First-principles data

Task: estimate the PBEsol on rescaled r2SCAN geometries result for cleavage through a sheet of interstitial H in the (111) plane of Ir (space group Fm-3m) (15.63 H per nm² or 1 per primitive cell of the plane, neutral cell, cut between atomic planes 2.22 Å apart) (remark: not checked against measurements).
Answer: rigid ΔW$_{sep}$ per H atom (doped minus pure crystal) -1.26 eV, rigid-block cohesive strength estimated at the separation of maximum traction in r2SCAN 21.7 GPa and relative change in peak traction compared with the pure crystal, estimated at the r2SCAN peak opening -52.0 %